First-principles data

According to r²SCAN molecular dynamics, one impact of a neutral 15 eV He atom on clean (100) surface of tungsten (incident along the normal, on a line that passes 1.08 Å from W at the top and 1.44 Å from W 1.5 Å below the top, slab at 0 K, depths below the host's highest atom, negative above it) (remark: one trajectory, not a mean) has a potential energy change ΔV at 16.4 fs along the trajectory of 5.35 eV, a potential energy change ΔV at 19.9 fs along the trajectory of 9.02 eV, a potential energy change ΔV at 28.6 fs along the trajectory of 11.77 eV, a potential energy change ΔV at 32.7 fs along the trajectory of 4.04 eV, a potential energy change ΔV at 41.2 fs along the trajectory of 0.61 eV and a potential energy change ΔV at 46.5 fs along the trajectory of 0.70 eV. At the r²SCAN molecular dynamics level, one impact of a neutral 14 eV Ar atom on graphite(0001) (incident at 45° from the normal, on a line that passes 2.00 Å from C at the top and 1.01 Å from C at the top, slab at 0 K, depths below the host's highest atom, negative above it) (remark: one trajectory, not a mean) shows a potential energy change ΔV at 1.3 fs along the trajectory of -0.03 eV, a potential energy change ΔV at 9.2 fs along the trajectory of 0.05 eV, a potential energy change ΔV at 17.2 fs along the trajectory of 0.47 eV, a potential energy change ΔV at 25.3 fs along the trajectory of 1.87 eV, a potential energy change ΔV at 34.4 fs along the trajectory of 4.76 eV and a potential energy change ΔV at 38.6 fs along the trajectory of 5.35 eV. At the r²SCAN molecular dynamics level, one impact of a neutral 25 eV Ar atom on Si(100)-(2×1) with Br-saturated dimers (1 Br on each dimer Si) (incident along the normal, on a line that passes 0.53 Å from Si 2.5 Å below the top and 1.39 Å from Si 3.8 Å below the top, slab at 0 K, depths below the host's highest atom, negative above it) (remark: one trajectory, not a mean) shows a potential energy change ΔV at 1.2 fs along the trajectory of -0.03 eV, a potential energy change ΔV at 7.1 fs along the trajectory of 0.01 eV, a potential energy change ΔV at 13 fs along the trajectory of 0.38 eV, a potential energy change ΔV at 19 fs along the trajectory of 1.55 eV, a potential energy change ΔV at 25.2 fs along the trajectory of 3.14 eV and a potential energy change ΔV at 31.6 fs along the trajectory of 3.19 eV. According to r²SCAN molecular dynamics, the recoil ejection of O from the surface of α-cristobalite SiO2(101) with 4.9 Si-H per nm² (kick along the outward normal to the O atom, which has 2 O-Si bonds to the surface and lies 1.34 Å below the highest atom, 1.63 nm² cell at 0 K, one trajectory after a recoil of 12.53 eV) has a potential energy change ΔV at 74.47 fs along the trajectory of 9.34 eV and a potential energy change ΔV at 101.75 fs along the trajectory of 9.70 eV. According to r²SCAN molecular dynamics, the recoil ejection of Si(NH2) from the surface of β-phase Si3N4(0001) functionalized with 6.0 NH2 nm⁻² and 6.0 NH nm⁻² (kick along the outward normal to the group Si(NH2) as a whole, which has 3 Si-N bonds to the surface and whose Si lies 2.27 Å below the highest atom, 1.50 nm² cell at 0 K, one trajectory after a recoil of 22.62 eV) has a potential energy change ΔV at 56.99 fs along the trajectory of 15.14 eV, a potential energy change ΔV at 70.96 fs along the trajectory of 15.91 eV, a potential energy change ΔV at 85.3 fs along the trajectory of 16.03 eV and a potential energy change ΔV at 98.78 fs along the trajectory of 14.63 eV. At the r²SCAN molecular dynamics level, the recoil ejection of H from the surface of clean Cu(111) + 4.6 H/nm² (kick along the outward normal to the H atom, which has 3 H-Cu bonds to the surface and is outermost, 0.66 nm² cell at 0 K, one trajectory after a recoil of 2.782 eV) shows a potential energy change ΔV at 2.41 fs along the trajectory of 0.53 eV, a potential energy change ΔV at 5.31 fs along the trajectory of 1.53 eV, a potential energy change ΔV at 9.61 fs along the trajectory of 2.29 eV and a potential energy change ΔV at 15.12 fs along the trajectory of 2.53 eV. At the r²SCAN molecular dynamics level, one impact of a neutral 14.3 eV Xe atom on clean (111) surface of platinum (incident at 45° from the normal, on a line that passes 1.69 Å from Pt at the top and 0.41 Å from Pt at the top, slab at 0 K, depths below the host's highest atom, negative above it) (remark: one trajectory, not a mean) shows a potential energy change ΔV at 284.4 fs along the trajectory of 2.54 eV. According to r²SCAN molecular dynamics, one impact of a neutral 35 eV Ar atom on fluorinated monoclinic HfO2(-111), with 18.3 F per nm² (incident along the normal, aimed at a point 0.1 Å from the middle of the widest gap between the top atoms, on a line that passes 1.73 Å from F 1.0 Å above the top and 1.85 Å from F 0.3 Å above the top, slab at 0 K, depths below the host's highest atom, negative above it) (remark: one trajectory, not a mean) has a potential energy change ΔV at 118.2 fs along the trajectory of 13.36 eV and a potential energy change ΔV at 202.2 fs along the trajectory of 10.75 eV. According to r²SCAN molecular dynamics, the recoil ejection of Al from the surface of bare α-Al2O3(0001) (kick along the outward normal to the Al atom, which has 3 Al-O bonds to the surface and is outermost, 1.37 nm² cell at 0 K, one trajectory after a recoil of 16.96 eV) has a potential energy change ΔV at 51.98 fs along the trajectory of 13.71 eV and a potential energy change ΔV at 63.35 fs along the trajectory of 14.11 eV.